Y3GaN (Pm-3m)
functional: GGA-PBEsol
near-Fermi-level density of states (DOS, window half-width ≈ 0.2 eV): 0.355 states/eV per atom
Voigt–Reuss–Hill shear modulus: 71.15 GPa
polycrystalline Young's modulus (Hill): 171.3 GPa
elastic tensor component C11: 208.7 GPa
elastic tensor component C12: 40.39 GPa
elastic tensor component C44: 63.60 GPa

ZnLa2 (Cmcm, #63), on the lattice of MgLa2
functional: optB86b-vdW
near-Fermi-level density of states (DOS, window half-width ≈ 0.2 eV): 1.169 states/eV per atom